Computed values

W2MoO9 (Cmmm) by DFT-r2SCAN -> calculated Eg 0.55 eV
ordered Ge0.625Si0.375 (No. 156), +2% biaxial strain parallel to (0001) by PET-OMat-S (machine-learned potential) -> mean atomic volume 23.2 Å^3/atom
NbW2S6, isolated sheet, uniaxially strained by +2.4% along a shortest lattice vector, transverse dimensions unchanged by DFT (LDA) -> calculated Eg 0.00 eV
Li2AuP (No. 63) by PET-OMAD-S (machine-learned potential) -> minimum optical phonon frequency ω_min at the Γ point (imaginary modes negative) 46.50 1/cm